Simulation summary

ωB97M-V//ωB97X-D3(BJ) predicts that gaseous SiH3(OMe) (name: methoxysilane) (remark: not checked against measurements) has a vertical ionization energy of 10.65 eV and an adiabatic ionisation energy of 10.09 eV. ωB97M-V//ωB97X-D3(BJ) predicts that gaseous Hf(NH2)3 (name: triamidohafnium) (remark: not checked against measurements) has a vertical ionization energy of 5.91 eV, an adiabatic ionisation energy of 5.76 eV, an electron affinity (vertical) of 0.07 eV, an EA_ad of 0.20 eV and an anion VDE of 0.38 eV. PBE0-D3(BJ)//ωB97X-D3(BJ) gives gaseous Ir(CO)3(NO) (name: tricarbonyl(nitrosyl)iridium) (remark: not checked against measurements) a vertical ionization energy of 8.98 eV, an adiabatic ionisation energy of 8.20 eV, an electron affinity (vertical) of 0.58 eV, an EA_ad of 1.57 eV and an anion VDE of 2.52 eV. r²SCAN-D4//ωB97X-D3(BJ) predicts that gaseous Zr(NHMe)4 (name: tetrakis(methylamido)zirconium) (remark: not checked against measurements) has a vertical ionization energy of 7.21 eV and an adiabatic ionisation energy of 6.87 eV. ωB97M-V//ωB97X-D3(BJ) gives gaseous Te(NCO)2 (name: bis(isocyanato)tellurium) (remark: not checked against measurements) a vertical ionization energy of 8.86 eV, an adiabatic ionisation energy of 8.55 eV, an electron affinity (vertical) of 0.66 eV, an EA_ad of 2.63 eV and an anion VDE of 4.11 eV. PBE0-D3(BJ)//ωB97X-D3(BJ) gives gaseous TiCp(OH) (name: (cyclopentadienyl)(hydroxo)titanium) (remark: not checked against measurements) a vertical ionization energy of 6.18 eV and an adiabatic ionisation energy of 6.06 eV. CCSD(T)//ωB97X-D3(BJ) predicts that gaseous AsHMe2 (name: dimethylarsine) has a vertical ionization energy of 9.10 eV and an adiabatic ionisation energy of 8.43 eV. B2GP-PLYP-D3(BJ)//ωB97X-D3(BJ) gives gaseous SiMe(NH2)2 (name: diamido(methyl)silicon) (remark: not checked against measurements) a vertical ionization energy of 6.77 eV, an adiabatic ionisation energy of 5.37 eV, an electron affinity (vertical) of 0.09 eV, an EA_ad of 0.67 eV and an anion VDE of 1.56 eV. B2GP-PLYP-D3(BJ)//ωB97X-D3(BJ) predicts that gaseous WHF4 (name: tetrafluorohydridotungsten) (remark: not checked against measurements) has a vertical ionization energy of 9.46 eV, an adiabatic ionisation energy of 8.90 eV, an electron affinity (vertical) of 1.54 eV, an EA_ad of 2.29 eV and an anion VDE of 2.84 eV. ωB97M-V//ωB97X-D3(BJ) gives gaseous FeBr2(CO)2 (name: dibromodicarbonyliron) (remark: not checked against measurements) a vertical ionization energy of 9.23 eV, an electron affinity (vertical) of 1.99 eV, an EA_ad of 2.55 eV and an anion VDE of 3.17 eV. B2GP-PLYP-D3(BJ)//ωB97X-D3(BJ) gives gaseous GeH3(iPr) (name: isopropylgermane) (remark: not checked against measurements) a vertical ionization energy of 10.04 eV and an adiabatic ionisation energy of 8.97 eV. CCSD(T)//ωB97X-D3(BJ) predicts that gaseous CBrI (name: bromoiodomethylene) has a vertical ionization energy of 9.06 eV and an adiabatic ionisation energy of 8.47 eV. CCSD(T)//ωB97X-D3(BJ) predicts that gaseous MoOS2 (name: oxodisulfidomolybdenum) (remark: not checked against measurements; spin-contaminated) has a vertical ionization energy of 9.35 eV. ωB97M-V//ωB97X-D3(BJ) gives gaseous SiCl2Br (name: bromodichlorosilyl radical) (remark: not checked against measurements) a vertical ionization energy of 8.88 eV, an electron affinity (vertical) of 2.05 eV, an EA_ad of 3.09 eV and an anion VDE of 3.83 eV. CCSD(T)//ωB97X-D3(BJ) gives gaseous Mo(Me-amd) (name: (N,N'-dimethylacetamidinato)molybdenum) (remark: not checked against measurements) a vertical ionization energy of 5.75 eV, an adiabatic ionisation energy of 5.27 eV and an electron affinity (vertical) of 0.31 eV. B2GP-PLYP-D3(BJ)//ωB97X-D3(BJ) predicts that gaseous GaMe(NCO) (name: (isocyanato)(methyl)gallium) (remark: not checked against measurements) has a vertical ionization energy of 7.96 eV, an adiabatic ionisation energy of 6.89 eV, an electron affinity (vertical) of 1.40 eV, an EA_ad of 1.91 eV and an anion VDE of 2.30 eV. PBE0-D3(BJ)//ωB97X-D3(BJ) predicts that gaseous TeMe(CF3) (name: methyl(trifluoromethyl)tellurium) (remark: not checked against measurements) has a vertical ionization energy of 8.68 eV, an adiabatic ionisation energy of 8.52 eV, an EA_ad of 0.47 eV and an anion VDE of 1.64 eV. B2GP-PLYP-D3(BJ)//ωB97X-D3(BJ) predicts that gaseous BClI2 (name: chlorodiiodoborane) has a vertical ionization energy of 9.41 eV. ωB97M-V//ωB97X-D3(BJ) predicts that gaseous ZnMe(SiMe3) (name: methyl(trimethylsilyl)zinc) (remark: not checked against measurements) has a vertical ionization energy of 8.30 eV and an adiabatic ionisation energy of 7.73 eV. PBE0-D3(BJ)//ωB97X-D3(BJ) predicts that gaseous ZnH(OiPr) (name: hydrido(isopropoxo)zinc) (remark: not checked against measurements) has a vertical ionization energy of 9.28 eV and an adiabatic ionisation energy of 8.86 eV. CCSD(T)//ωB97X-D3(BJ) gives gaseous InClBr (name: bromochloroindium) (remark: not checked against measurements) a vertical ionization energy of 8.87 eV, an adiabatic ionisation energy of 7.96 eV, an electron affinity (vertical) of 2.78 eV, an EA_ad of 3.36 eV and an anion VDE of 3.77 eV. CCSD(T)//ωB97X-D3(BJ) predicts that gaseous MnCl2 (name: manganese dichloride) (remark: not checked against measurements) has a vertical ionization energy of 11.13 eV, an electron affinity (vertical) of 1.34 eV, an EA_ad of 1.35 eV and an anion VDE of 1.39 eV. PBE0-D3(BJ)//ωB97X-D3(BJ) gives gaseous Te(NH2) (name: amidotellurium) (remark: not checked against measurements) a vertical ionization energy of 8.17 eV, an electron affinity (vertical) of 1.14 eV, an EA_ad of 1.51 eV and an anion VDE of 1.62 eV. ωB97M-V//ωB97X-D3(BJ) gives gaseous BF(NH2) (name: amidofluoroboron) (remark: not checked against measurements) a vertical ionization energy of 8.66 eV, an adiabatic ionisation energy of 7.04 eV, an electron affinity (vertical) of 0.20 eV, an EA_ad of 0.49 eV and an anion VDE of 0.78 eV. PBE0-D3(BJ)//ωB97X-D3(BJ) gives gaseous InMe2(NH3) (name: amminedimethylindium) (remark: not checked against measurements) a vertical ionization energy of 6.00 eV, an adiabatic ionisation energy of 5.02 eV, an electron affinity (vertical) of 0.33 eV, an adiabatic EA (anion relaxes to weakly associated fragments) of 0.86 eV and an anion vertical detachment energy (anion consists of loosely bound fragments) of 1.59 eV. r²SCAN-D4//ωB97X-D3(BJ) gives gaseous IrCl2Br2 (name: dibromodichloroiridium) (remark: not checked against measurements; a ground state's spin is unsure) a vertical ionization energy of 8.90 eV, an adiabatic ionisation energy of 8.67 eV, an electron affinity (vertical) of 3.22 eV and an EA_ad of 4.28 eV. r²SCAN-D4//ωB97X-D3(BJ) predicts that gaseous Ta(O)Me (name: methyloxotantalum) (remark: not checked against measurements) has a vertical ionization energy of 7.40 eV, an adiabatic ionisation energy of 7.28 eV, an electron affinity (vertical) of 1.06 eV and an EA_ad of 1.15 eV. PBE0-D3(BJ)//ωB97X-D3(BJ) gives gaseous VCl3(NCO) (name: trichloro(isocyanato)vanadium) (remark: not checked against measurements) a vertical ionization energy of 9.30 eV, an adiabatic ionisation energy of 9.00 eV, an electron affinity (vertical) of 3.44 eV, an EA_ad of 3.99 eV and an anion VDE of 4.47 eV. B2GP-PLYP-D3(BJ)//ωB97X-D3(BJ) predicts that gaseous AlMe3(SMe2) (name: (dimethyl sulfide)trimethylaluminium) (remark: not checked against measurements) has a vertical ionization energy of 8.94 eV, an adiabatic ionisation energy of 7.88 eV, an adiabatic EA (anion relaxes to weakly associated fragments) of 0.33 eV and an anion vertical detachment energy (anion consists of loosely bound fragments) of 3.64 eV. B2GP-PLYP-D3(BJ)//ωB97X-D3(BJ) predicts that gaseous SiF2(NHMe) (name: difluoro(methylamido)silicon) (remark: not checked against measurements) has a vertical ionization energy of 8.51 eV, an adiabatic ionisation energy of 7.24 eV, an electron affinity (vertical) of 0.78 eV, an EA_ad of 1.61 eV and an anion VDE of 2.47 eV. PBE0-D3(BJ)//ωB97X-D3(BJ) predicts that gaseous BCl(OMe) (name: chloro(methoxo)boron) (remark: not checked against measurements) has a vertical ionization energy of 8.44 eV, an adiabatic ionisation energy of 6.67 eV, an electron affinity (vertical) of 0.29 eV, an EA_ad of 0.75 eV and an anion VDE of 1.43 eV. r²SCAN-D4//ωB97X-D3(BJ) gives gaseous Si(NMe2)2(OH) (name: bis(dimethylamido)(hydroxo)silicon) (remark: not checked against measurements) a vertical ionization energy of 6.82 eV, an adiabatic ionisation energy of 5.53 eV, an electron affinity (vertical) of 0.19 eV, an EA_ad of 0.91 eV and an anion VDE of 1.69 eV.